Simulation summary

We ran r²SCAN on tetragonal Sc₂MnSnC (P4/mmm) and found that its formation energy from the elements is -0.67 eV/atom.

When monoclinic Cs₂CdBiH (P2₁/m) is calculated with r2SCAN+rVV10, the formation energy from the elements is -0.39 eV/atom.

We ran r2SCAN+rVV10 on triclinic C₁₈H₁₄N₄O₂ (P1̄) and found that its formation energy from the elements is -0.11 eV/atom.

We ran r2SCAN+rVV10 on tetragonal RbAmS₄ (P4/nbm) and found that its formation energy from the elements is -1.28 eV/atom.

We ran r2SCAN+U on monoclinic Ni₅V₂O₈(OH)₄ (C2/m) and found that its formation energy from the elements is -1.61 eV/atom.

When tetragonal MgTi₂NiPt₂Zn₂ (P4̄m2) is calculated with r²SCAN, the formation energy from the elements is -0.59 eV/atom.

We ran r²SCAN on hexagonal Sc₂MgC (P6₃/mmc) and found that its formation energy from the elements is -0.44 eV/atom.

We ran r²SCAN on tetragonal Ca₂Zn₃Ga₄Ge (P4̄m2) and found that its formation energy from the elements is -0.37 eV/atom.

We ran r2SCAN+rVV10 on SnSe (P63/mmc) and found that its formation energy from the elements is -0.36 eV/atom. When SnSe (Pnma) is measured, the formation enthalpy is -21.7 kcal/mol (298 K, hot-zone calorimetry).

When tetragonal Li₄PdPtH₄ (P4/mmm) is calculated with r²SCAN, the formation energy from the elements is -0.51 eV/atom.

We ran r2SCAN+rVV10 on monoclinic Tl₄CeSe₄ (C2/m) and found that its formation energy from the elements is -0.95 eV/atom.

When rhombohedral MnHf(SO₄)₃ (R3c) is calculated with r2SCAN+U, the formation energy from the elements is -2.07 eV/atom.

We ran r²SCAN on tetragonal TaNi₉Ge₂ (P4/mmm) and found that its formation energy from the elements is -0.28 eV/atom.

We ran r²SCAN on Ca3Pt3CuAs4 (Pmmm) and found that its formation energy from the elements is -0.94 eV/atom.

We ran r²SCAN on tetragonal NpIr₂P₂ (P4/nmm) and found that its formation energy from the elements is -0.99 eV/atom.

When LaRuCuGa2 (P4/nmm) is calculated with r²SCAN, the formation energy from the elements is -0.48 eV/atom.

We ran r²SCAN on orthorhombic Ti₃Fe (Cmcm) and found that its formation energy from the elements is -0.02 eV/atom.

When tetragonal TbCuSb₂ (P4/nmm) is calculated with r²SCAN, the formation energy from the elements is -0.72 eV/atom.

We ran r²SCAN on tetragonal Y₂RuAgC (P4/mmm) and found that its formation energy from the elements is -0.44 eV/atom.

When CsAuPo (Pmma) is calculated with r2SCAN+rVV10, the formation energy from the elements is -0.66 eV/atom.

When trigonal RbMgNpBr₆ (P3̄1c) is calculated with r2SCAN+rVV10, the formation energy from the elements is -1.83 eV/atom.

We ran r²SCAN on hexagonal LaRhTl (P6̄2m) and found that its formation energy from the elements is -0.65 eV/atom.

We ran r2SCAN+rVV10 on C12H11Br4NO2 (P21) and found that its formation energy from the elements is -0.04 eV/atom.

We ran r²SCAN on rhombohedral Ba₃Pt₈Zn (R3m) and found that its formation energy from the elements is -0.69 eV/atom.